Simulation summary

amorphous oxide of In and Ga in the atomic ratio 1:5, O atom (bonded to 1 In and 2 Ga; 2.38 Å from the defect) at interstitial H (charge -1; as H on metal; nearest metals Ga at 1.5 Å, In at 2.5 Å, Ga at 2.8 Å, Ga at 2.9 Å and Ga at 3.2 Å) by HSE06 on r2SCAN geometries (remark: such values missed their lab check; a learned potential made the glass; usually not the lowest form at this charge) -> ¹⁷O C_Q -5.20 MHz
outward diffusion of O at the stepped Rh(211) surface, the most weakly bound atom of an adsorbed layer of 9.9 O atoms/nm² (7 per cell), with the others left on the surface, from its most stable site 2.15 to 4.3 Å deep to that up to 2.15 Å deep by rev-vdW-DF2 (remark: not checked against measurements; a whole plane shifted sideways, so it may depend on the slab's size; a lower route may have been missed; not the effective barrier, as the route passes a lower minimum that would trap the atom) -> ETS − EIS without zero-point energy 1.41 eV
a-Ga₂O₃, reaction Ga-O + H2S → Ga-SH + H-O of one molecule with one Ga-O bond, attack on Ga bonded to 5 O, cleaving one typical 1.85 Å bond to O that bridges 2 Ga at 126° by r2SCAN+rVV10 (remark: a learned potential made the glass; other bonds change too; the attacked bond doesn't fully break) -> ZPE correction to the reaction energy (from the gas-phase molecule and pristine glass) 0.19 eV
bixbyite diindium trioxide in Ia3̄, W at the In position adjacent to the O self-interstitial (W_In–Oᵢ), charge +3, C1 symmetry, local vibrational mode: the only one found about its light atoms, mainly a stretch of O-O by HSE06 at r2SCAN's lattice (remark: its lab check passed, but had no case like this) -> ν_harm 1013 cm-1